{"compound": "monoclinic Hf5SSe8Te", "space_group": "Cm, #8", "method": "rVV10", "computed min. direct gap [eV]": 0.773}
{"compound": "trigonal Nb3CrAl2C2", "space_group": "P3m1, #156", "system": "(11-20) face, t_film = 7.6 Å", "method": "LDA", "remark": "doubtful: it includes the strain energy of another functional's geometry", "specific surface energy [J/m²]": 3.04}
{"compound": "tetragonal ZnCo2O4", "space_group": "I41/amd, #141", "system": "Ni on the Co site (Ni_Co), sublattice concentration 1/8", "method": "PBEsol", "remark": "doubtful", "computed electronic gap between occupied and empty levels [eV]": 0.000}
{"compound": "cubic CrMn2Ni", "space_group": "Fm-3m, #225", "system": "(110) face, t_film = 6.0 Å", "method": "PBEsol", "remark": "doubtful", "specific surface energy [J/m²]": 2.41}
{"compound": "rhombohedral NiAg2Cu4", "space_group": "R3m, #160", "system": "(11-20) face, t_film = 4.0 Å", "method": "WC", "electron work function [eV]": 4.33}
{"compound": "Ca2BiAs", "space_group": "P4/mmm", "method": "PBEsol", "elastic modulus C11 [GPa]": 36.12, "elastic modulus C12 [GPa]": 84.44, "elastic modulus C13 [GPa]": 17.52, "elastic modulus C33 [GPa]": 100.8, "elastic modulus C44 [GPa]": 10.81}
{"compound": "LaBi3", "space_group": "I4/mmm", "system": "(100) surface, 7.1 Å film", "method": "HSE06", "electron work function [eV]": 3.95}
{"compound": "monoclinic Ba2WO3F4", "space_group": "Cc, #9", "system": "Br on the O site (Br_O) (site 3 of 3), sublattice concentration 1/12", "method": "PBEsol", "substitution energy E_sub [eV]": 5.06}
{"compound": "hexagonal CaYPt4In2", "space_group": "P-6m2, #187", "system": "(11-20) face, t_film = 11.3 Å", "method": "PET-OMat-S (machine-learned potential)", "specific surface energy [J/m²]": 0.97}
{"compound": "La3BiO3", "space_group": "C2/m", "system": "Hf substituting for La (site 1 of 3), 1 in 18", "method": "r2SCAN", "net spin magnetic moment per cell [μB]": 1, "largest on-site spin moment [μB]": 0.041}
{"compound": "cubic WMo3", "space_group": "Fm-3m, #225", "system": "(110) face, t_film = 6.7 Å", "method": "HSE06", "remark": "doubtful", "electron work function [eV]": 4.94}
{"compound": "Ni3Ti-type TiPt3", "system": "In on the Ti site (In_Ti) (site 1 of 2), sublattice concentration 1/8", "method": "PET-MAD-S 1.6 (machine-learned potential)", "substitution energy E_sub [eV]": 2.14}
{"compound": "Zn2GeSiN4", "space_group": "Pm", "method": "optB88-vdW", "computed largest spacing between adjacent energy levels near the Fermi level [eV]": 0.872, "computed electronic gap between occupied and empty levels [eV]": 0.872}
{"compound": "cubic ZrRhNiIn", "space_group": "F-43m, #216", "system": "neutral Zr vacancy (V_Zr), 32 atoms per supercell, pure elements as reference", "method": "SevenNet-0 (machine-learned potential)", "defect formation energy [eV]": 2.25}
{"compound": "rhombohedral Ta7NbC8", "space_group": "R-3m, #166", "system": "Cl on the C site (Cl_C) (site 1 of 4), 4.17% Cl doping", "method": "r2SCAN+SOC", "near-Fermi-level density of states (DOS, window half-width ≈ 0.4 eV) [states/eV per atom]": 0.306}
{"compound": "triclinic Cs2Hg3I8", "space_group": "P1, #1", "method": "HSE06", "computed largest spacing between adjacent energy levels near the Fermi level [eV]": 2.817, "computed electronic gap between occupied and empty levels [eV]": 2.817}
{"compound": "tetragonal Mg3Si2", "space_group": "P43212, #96", "system": "(100) face, t_film = 5.2 Å", "method": "LDA", "remark": "doubtful: it includes the strain energy of another functional's geometry", "specific surface energy [J/m²]": 0.79}
{"compound": "orthorhombic Ca2Zn4GeSi3", "space_group": "C222, #21", "system": "As on the Si site (As_Si) (5-fold site), sublattice concentration 1/9", "method": "r2SCAN", "substitution energy E_sub [eV]": -0.71}
{"compound": "tetragonal Sc3Ir2Sn", "space_group": "P4/mmm, #123", "system": "(110) face, t_film = 8.8 Å", "method": "PBEsol", "specific surface energy [J/m²]": 1.50}
{"compound": "tetragonal Hf2MoRu", "space_group": "P4/mmm, #123", "method": "PBEsol", "elastic modulus C13 [GPa]": 126.0, "elastic modulus C33 [GPa]": 314.7, "elastic modulus C44 [GPa]": 81.72, "VRH Poisson's ratio": 0.311, "polycrystalline P-wave velocity [km s⁻¹]": 4.758, "isotropic aggregate V_S [km s⁻¹]": 2.489}
{"compound": "trigonal IrRhPd", "space_group": "P-3m1, #164", "method": "PET-OMAD-S (machine-learned potential)", "atomic volume [Å³ per atom]": 14.0}
{"compound": "Rb2IrClBr5", "space_group": "I4mm", "method": "r2SCAN", "magnetization M [μ_B/atom]": 0.11}
{"compound": "monoclinic InAl3P3As", "space_group": "Cm, #8", "system": "(010) face, t_film = 9.9 Å", "method": "LDA", "ionization potential [eV]": 5.63}
{"compound": "trigonal Ta4WC2N3", "space_group": "P3m1, #156", "system": "vanadium on the Ta site (site 2 of 4), sublattice concentration 1/16", "method": "r2SCAN", "substitution energy E_sub [eV]": 0.30}
{"compound": "Ba2Tb2Co4O11", "space_group": "Pmmm", "method": "r2SCAN", "near-Fermi-level density of states (DOS, window half-width ≈ 0.4 eV) [states/eV per atom]": 0.573, "spin polarisation near the Fermi level [%]": -61.46, "largest on-site spin moment [μB]": 5.939}
{"compound": "orthorhombic CoSi", "space_group": "Pnma, #62", "method": "r2SCAN", "magnetization M [μ_B/atom]": 0.23}
{"compound": "LaNbO4", "space_group": "I41/a", "system": "Al substituting for Nb, 1 in 8", "method": "r2SCAN+D3(BJ)-ATM", "substitution energy E_sub [eV]": 5.55}
{"compound": "tetragonal Ti2Nb2CN3", "space_group": "P4/mmm, #123", "system": "(110) face, t_film = 8.6 Å", "method": "PBEsol", "specific surface energy [J/m²]": 1.54}
{"compound": "tetragonal WCr2PtN", "space_group": "P4/mmm, #123", "system": "neutral Pt vacancy (V_Pt), calculated in a cell of 40 atoms", "method": "PBEsol", "near-Fermi-level density of states (DOS, window half-width ≈ 0.4 eV) [states/eV per atom]": 0.878, "net spin magnetic moment per cell [μB]": 0.000, "largest on-site spin moment [μB]": 1.567}
{"compound": "rhombohedral LuBiO3", "space_group": "R3c, #161", "system": "(11-20) face, t_film = 5.9 Å", "method": "HSE06", "average nearest-neighbour interatomic distance [Å]": 2.135, "vertical distance between the film's topmost and bottommost nuclei [Å]": 4.569, "minimum interatomic distance [Å]": 2.102}
{"compound": "triclinic AgSb2F12", "space_group": "P-1, #2", "system": "two-dimensional structure, 2-layer-thick film", "method": "r2SCAN+D3(BJ)", "electron work function [eV]": 9.88}
{"compound": "La2AuZn4Al3", "space_group": "P-4m2", "system": "Sn substituting for Al (5-fold site), 1 in 12", "method": "r2SCAN+SOC", "near-Fermi-level density of states (DOS, window half-width ≈ 0.4 eV) [states/eV per atom]": 0.421}